First-principles data

r²SCAN gives Pb2SrHfO6 (Fm-3m) (on the lattice of Pb2SrIrO6) a density of states within about 0.2 eV of the Fermi level of 1.068 states/eV per atom.

AM05 gives HfWN2 (#164) a density of states within about 0.2 eV of the Fermi level of 0.224 states/eV per atom.